{"compound": "ordered CdGe0.5Si0.5P2", "space_group": "I-4", "method": "DFT-r2SCAN", "hole eff. mass (directional harmonic avg.) [m0]": 0.268}
{"compound": "As3PO4F4", "space_group": "P1", "method": "r2SCAN+D3(BJ)", "hole eff. mass (directional harmonic avg.) [m0]": 2.762, "isotropic shear modulus μ (Hill approximation) [GPa]": 6.73, "Hill-averaged Young's modulus [GPa]": 17.48, "highest Γ-point phonon frequency of the simulation cell [1/cm]": 884.0, "enthalpy of mixing ΔH_mix from the Cc end members AsOF and POF [meV/atom]": -2.355, "Poisson's ratio (Voigt–Reuss–Hill average)": 0.298}